First-principles data

amorphous Fe49Co40Nb11 by DFT (r2SCAN) (remark: a learned potential made the glass) -> density 8.299 g/cm³, mean coordination 12.8, mean bond length 2.616 Å, formation energy 0.0718 eV/atom
amorphous (ZnO)0.65(SnO2)0.35 by r2SCAN+rVV10 (remark: a learned potential made the glass) -> density 6.083 g/cm³, Young's modulus 107 GPa, mean coordination of the cations 4.85, mean bond length 2.022 Å, formation energy -1.65 eV/atom
amorphous Hf49Ti26Al18Y7 oxide by r2SCAN+rVV10 (remark: a learned potential made the glass) -> density 6.939 g/cm³, Young's modulus 141 GPa, mean coordination of the cations 5.99, mean bond length 2.043 Å, formation energy -3.56 eV/atom
amorphous Ge8As39Sb16Te37 by r2SCAN+rVV10 (remark: a learned potential made the glass) -> density 5.518 g/cm³, Young's modulus 25.4 GPa, mean coordination 2.78, mean bond length 2.664 Å, formation energy 0.0740 eV/atom
amorphous Si0.8Ta0.2O1.208N0.595 by a learned potential -> density 3.720 g/cm³, number density 72.71 atoms/nm³, mean coordination of the cations 4.188
amorphous In64Al24Zn12 oxide by r2SCAN+rVV10 (remark: a learned potential made the glass) -> density 6.027 g/cm³, Young's modulus 117 GPa, mean coordination of the cations 5.20, mean bond length 2.072 Å, formation energy -2.10 eV/atom
amorphous Zr0.73Y0.27O1.266N0.4 by r2SCAN+rVV10 (remark: a learned potential made the glass) -> density 5.387 g/cm³, Young's modulus 132 GPa, mean coordination of the cations 6.15, mean bond length 2.197 Å, formation energy -3.20 eV/atom
amorphous Sb12Te88 by r2SCAN+rVV10 (remark: a learned potential made the glass) -> density 5.879 g/cm³, Young's modulus 19.0 GPa, mean coordination 2.42, formation energy 0.0866 eV/atom
amorphous Si0.58B0.21Ca0.21O1.045N0.427 by r2SCAN+rVV10 (remark: a learned potential made the glass) -> density 2.636 g/cm³, Young's modulus 91.7 GPa, mean coordination of the cations 4.25, mean bond length 1.862 Å, formation energy -2.40 eV/atom
amorphous (ZnO)0.41(SnO2)0.4(ZrO2)0.19 by r2SCAN+rVV10 (remark: a learned potential made the glass) -> density 6.069 g/cm³, Young's modulus 117 GPa, mean coordination of the cations 5.33, mean bond length 2.060 Å, formation energy -2.10 eV/atom
amorphous Si0.38Ba0.35B0.27O1.121N0.263 by r2SCAN+rVV10 (remark: a learned potential made the glass) -> density 3.826 g/cm³, mean bond length 2.246 Å, formation energy -2.64 eV/atom
amorphous Fe70Si6P24 by DFT (r2SCAN) (remark: a learned potential made the glass) -> density 6.862 g/cm³, mean coordination 11.8, mean bond length 2.542 Å, formation energy -0.167 eV/atom
amorphous Si50Nb34Ti16 oxide by r2SCAN+rVV10 (remark: a learned potential made the glass) -> density 3.133 g/cm³, Young's modulus 66.2 GPa, mean coordination of the cations 4.57, mean bond length 1.781 Å, formation energy -2.94 eV/atom
amorphous Al0.69La0.2Mg0.11O0.678N0.511 by r2SCAN+rVV10 (remark: a learned potential made the glass) -> density 4.024 g/cm³, Young's modulus 145 GPa, mean coordination of the cations 4.61, mean bond length 2.065 Å, formation energy -2.42 eV/atom
amorphous Hf40Zr35Al25 oxide by r2SCAN+rVV10 (remark: a learned potential made the glass) -> density 6.685 g/cm³, Young's modulus 135 GPa, mean coordination of the cations 5.87, mean bond length 2.048 Å, formation energy -3.58 eV/atom
amorphous Ta55Ba45 oxide by r2SCAN+rVV10 (remark: a learned potential made the glass) -> density 6.733 g/cm³, Young's modulus 55.4 GPa, mean coordination of the cations 6.51, mean bond length 2.403 Å, formation energy -3.22 eV/atom
amorphous Al59Zr41 oxide by r2SCAN+rVV10 (remark: a learned potential made the glass) -> density 4.308 g/cm³, Young's modulus 155 GPa, mean coordination of the cations 5.45, mean bond length 1.971 Å, formation energy -3.40 eV/atom
amorphous (Al2O3)0.297(HfO2)0.319(Sc2O3)0.152(SiO2)0.232 by r2SCAN+rVV10 (remark: a learned potential made the glass) -> density 4.712 g/cm³, Young's modulus 122 GPa, mean coordination of the cations 5.08, mean bond length 1.936 Å, formation energy -3.40 eV/atom
amorphous Ge19Te44Se37 by r2SCAN+rVV10 (remark: a learned potential made the glass) -> density 4.876 g/cm³, Young's modulus 16.4 GPa, mean coordination 2.44, mean bond length 2.547 Å, formation energy -0.0449 eV/atom
amorphous Sb53Te13Se34 by r2SCAN+rVV10 (remark: a learned potential made the glass) -> density 5.621 g/cm³, Young's modulus 22.8 GPa, mean coordination 2.67, mean bond length 2.766 Å, formation energy -0.0691 eV/atom
amorphous Al0.4Si0.3Y0.3O1.37N0.187 by r2SCAN+rVV10 (remark: a learned potential made the glass) -> density 3.617 g/cm³, Young's modulus 111 GPa, mean coordination of the cations 4.84, mean bond length 1.971 Å, formation energy -3.09 eV/atom
amorphous (ZnO)0.655(GeO2)0.215(In2O3)0.073(Ga2O3)0.056 by r2SCAN+rVV10 (remark: a learned potential made the glass) -> density 5.521 g/cm³, Young's modulus 92.0 GPa, mean coordination of the cations 4.47, mean bond length 1.968 Å, formation energy -1.69 eV/atom
amorphous (Ta2O5)0.557(TiO2)0.361(Sc2O3)0.082 by r2SCAN+rVV10 (remark: a learned potential made the glass) -> density 6.882 g/cm³, Young's modulus 110 GPa, mean coordination of the cations 5.82, mean bond length 1.981 Å, formation energy -3.14 eV/atom
amorphous Ag5Si14Sb19Se62 by r2SCAN+rVV10 (remark: a learned potential made the glass) -> density 4.564 g/cm³, Young's modulus 18.3 GPa, mean coordination 2.74, mean bond length 2.500 Å, formation energy -0.250 eV/atom